Computed values

* magnesium gallium selenide (MgGa2Se4) (space group I-42m): r2SCAN+rVV10 gap slope with pressure 54.8 meV/GPa, calculated gap slope with log volume -2.31 eV, calculated least direct gap slope with log volume -2.18 eV, hydrostatic bulk modulus 42.2 GPa
* CsNiThSe3 (space group P-1): r2SCAN+rVV10 mean Bader charge (Cs) 0.80 e, mean Bader charge (Ni) 0.32 e, mean Bader charge (Th) 2.19 e, mean Bader charge (Se) -1.10 e
* Y2InP (space group R-3m): r2SCAN+rVV10 calculated band gap 0.00 eV
* CsCoZrSe3 (space group P2_1/m): r2SCAN+rVV10 energy above hull 0.0 meV/atom, cohesive energy 4.59 eV/atom, density 5.30 g/cm³
* AgBrF5 (space group P-1): r2SCAN+rVV10 energy of formation -1.10 eV per atom
* SrRhPdSb2 (space group P4/nmm): DFT-r2SCAN bulk modulus 91 GPa
* Sc6GeSe3S2 (space group C2/m): DFT-r2SCAN plasma frequency 3.87 eV, rms Fermi velocity 5.02 ×10⁵ m/s, resistivity times mean free path 17.3 ×10⁻¹⁶ Ω m², lowest plasma frequency 3.26 eV, highest plasma frequency 4.16 eV, resistivity times mean free path along best axis 15.2 ×10⁻¹⁶ Ω m²
* Pt2AuZn7 (space group P3m1): DFT-r2SCAN plasma frequency 6.80 eV, rms Fermi velocity 10.3 ×10⁵ m/s, resistivity times mean free path 11.5 ×10⁻¹⁶ Ω m², lowest plasma frequency 5.77 eV, highest plasma frequency 7.26 eV, resistivity times mean free path along best axis 10.2 ×10⁻¹⁶ Ω m²
* Lu2CuO4 (space group I4/mmm): r2SCAN+U quadrupole coupling size (Cu) 18.2 MHz, highest NQR line (Cu) 9.08 MHz
* Ni6ZnP (space group R-3m): DFT-r2SCAN resistivity times mean free path along worst axis 10.5 ×10⁻¹⁶ Ω m²
* V2CuZn (space group Pmma): DFT-r2SCAN colour CIELAB (L*) 78, colour CIELAB (a*) -1, colour CIELAB (b*) 0.00, colour CIELAB (C*) 1
* Ba2PuO2(AsO4)2 (space group C2/m): r2SCAN+U field gradient Vzz (Ba) 9.16 ×10²¹ V/m², field gradient's asymmetry (Ba) 0.44, quadrupole coupling size (Ba) 52.3 MHz, highest NQR line (Ba) 27.0 MHz, field gradient Vzz (As) -6.48 ×10²¹ V/m², field gradient's asymmetry (As) 0.95
* NaYbCu2F8 (space group I422): r2SCAN+U field gradient Vzz (Na) 0.45 ×10²¹ V/m², field gradient's asymmetry (Na) 0.00, quadrupole coupling size (Na) 1.14 MHz, highest NQR line (Na) 0.572 MHz, field gradient Vzz (Cu) -17.3 ×10²¹ V/m², field gradient's asymmetry (Cu) 0.04
* TaMoN (space group P4/nmm): DFT-r2SCAN resistivity times mean free path along worst axis 80.9 ×10⁻¹⁶ Ω m²
* Au2ZrGe (space group P4/mmm): DFT-r2SCAN volume 18.4 Å³ per atom
* LaNi2Al10 (space group Cmcm): DFT-r2SCAN electrons per atom (filled shells, La 5d) 2.7, band centre from the Fermi level (filled shells, La 5d) -3.02 eV, electrons per atom (filled shells, La 4f) 0.2, band centre from the Fermi level (filled shells, La 4f) -1.53 eV, electrons per atom (filled shells, Ni 3d) 8.9, band centre from the Fermi level (filled shells, Ni 3d) -2.71 eV